| Crystal | Symmetry | System | Functional | Remark | Isotropic hyperfine interaction with the ²⁹Si nucleus [MHz] | Axial component b of the ²⁹Si hyperfine tensor (A∥ = a + 2b) [MHz] |
|---|---|---|---|---|---|---|
| diamond cubic Si | Fd-3m, #227 | In_Si-C_i associate, charge 0, spin 1/2, about Cs symmetry, nucleus: Si with 1 C at 1.83 Å, 3 Si at 2.33 to 2.48 Å and 1 In at 2.74 Å, 1.83 Å from the atom with the most spin | PBEsol on HSE06 geometries | sensitive to the k-mesh; rough, as it's sensitive to the k-mesh; the isotropic part lacks core polarization | 13.4 | 0.09 |